Calculated properties

DFT (PBEsol) predicts that Pt3RuGe2Si2 (space group #6) has an average Ru-site bond length (10 nearest neighbors) of 2.644 Å.

DFT (PBEsol) predicts that TiSi2O6 (space group #21) (at 2 GPa) has an a-axis lattice constant of 5.125 Å, a b lattice parameter of 9.357 Å, a cell parameter along the c axis of 5.803 Å, a crystal density of 2.387 g/cm^3, a ⟨dNN⟩ of 1.637 Å and a minimum first-shell coordination distance d_min of Si of 1.612 Å.